PtZnSn in No. 62 / r²SCAN / spectral position of the reflectivity minimum 420 nm / dip reflectance 39 %
Sm2Hf2O5S2 in I4/mmm / r²SCAN (remark: 4f levels left out) / calculated Eg (direct) 2.86 eV / calculated SOC-corrected band gap 2.78 eV / calculated direct band gap with SOC 2.78 eV
LaPd7O12 in No. 204 / r²SCAN / calculated band gap 0.00 eV
LuMn6Ge6 in No. 191 / r²SCAN / principal EFG component Vzz at the Lu site -3.00 ×10²¹ V/m² / asymmetry parameter of the electric field gradient at Lu 0.00 / unsigned quadrupole coupling constant (QCC) of Lu 253 MHz / highest nuclear quadrupole resonance frequency of lutetium 54.2 MHz / principal EFG component Vzz at the Mn site -4.51 ×10²¹ V/m² / asymmetry parameter of the electric field gradient at Mn 0.70